{"compound": "tetragonal ScTi4C5", "space_group": "I4/m", "method": "r2SCAN", "formation energy per atom [eV per atom]": -0.83}
{"compound": "monoclinic NiPd3O8", "space_group": "C2/m", "method": "r2SCAN", "formation energy per atom [eV per atom]": -0.52}